According to r2SCAN, ordered In0.25Ga0.25Al0.5N (space group Pmm2, No. 25) has a density of 5.181 g/cm³, a mean distance to the nearest neighbour of 1.936 Å, a lattice constant a of 3.211 Å, a lattice constant b of 6.463 Å, a lattice constant c of 4.548 Å and a mean distance from the N site to its 4 nearest neighbours of 1.976 Å.